Computed values

crystal & space group & case & functional & remark & result \\
\hline
Au$_{2}$CuSn (1 1 0) & P4mm, #99 & thickness t = 10.1 Å & r2SCAN & - & DOS near E$_{F}$ (about ±0.2 eV) 0.353 states/eV per atom \\
phi-AgIn$_{2}$ (1 0 1) & I4/mcm, #140 & thickness t = 11.1 Å & r2SCAN & doubtful & DOS near E$_{F}$ (about ±0.2 eV) 0.355 states/eV per atom \\
MoGeSi (1 0 0) & Pnma, #62 & thickness t = 9.3 Å & PBE & - & DOS near E$_{F}$ (about ±0.2 eV) 0.524 states/eV per atom \\
PtNiSi$_{2}$ (0 1 0) & Pmn2$_{1}$, #31 & thickness t = 16.2 Å & PW91 & - & DOS near E$_{F}$ (about ±0.2 eV) 0.412 states/eV per atom \\
NbMoS$_{2}$Se$_{2}$ & Pm, #6 & - & r2SCAN & - & DOS near E$_{F}$ (about ±0.2 eV) 0.401 states/eV per atom \\
InAl$_{5}$ (0 1 0) & C2/m, #12 & thickness t = 13.6 Å & LDA & doubtful & DOS near E$_{F}$ (about ±0.2 eV) 0.481 states/eV per atom \\
MoPt (0 0 1) & Pmma, #51 & thickness t = 14.7 Å & PBE & - & DOS near E$_{F}$ (about ±0.2 eV) 0.837 states/eV per atom \\
SrFe$_{2}$As$_{2}$ (1 0 1) & I4/mmm, #139 & thickness t = 7.4 Å & PBEsol & doubtful: the average over energy may be far from the value at the Fermi level itself, and can even change the other way & DOS near E$_{F}$ (about ±0.2 eV) 0.945 states/eV per atom \\
AuNiPdSn & P3m1, #156 & - & PBE & - & DOS near E$_{F}$ (about ±0.2 eV) 0.492 states/eV per atom; ⟨v$_{F}$⟩ 4.695 10⁵ m/s \\
YCo$_{2}$Ge$_{2}$ (1 0 0) & I4/mmm, #139 & thickness t = 7.8 Å & r2SCAN & - & DOS near E$_{F}$ (about ±0.2 eV) 0.765 states/eV per atom \\
1T-TiSe$_{2}$ & - & sheet, 3-layer-thick film & WC & - & DOS near E$_{F}$ (about ±0.2 eV) 0.300 states/eV per atom \\
fcc Sn (1 1 1) & - & thickness t = 13.7 Å & PBEsol & - & DOS near E$_{F}$ (about ±0.2 eV) 0.518 states/eV per atom \\
ZrTa$_{2}$C$_{3}$ (1 0 0) & P2$_{1}$/m, #11 & thickness t = 5.5 Å & r²SCAN+D3(BJ)-ATM & - & DOS near E$_{F}$ (about ±0.2 eV) 0.475 states/eV per atom \\
TiNbSi$_{4}$ (1 0 0) & Pmma, #51 & thickness t = 7.1 Å & r2SCAN & - & DOS near E$_{F}$ (about ±0.2 eV) 0.419 states/eV per atom \\
WMo2 & I4/mmm & (001) surface, 4.7 Å film & PBE & - & DOS near E$_{F}$ (about ±0.2 eV) 1.996 states/eV per atom \\
ZrNiSi2 & Pmn21 & (010) surface, 11.4 Å film & LDA & - & DOS near E$_{F}$ (about ±0.2 eV) 0.482 states/eV per atom \\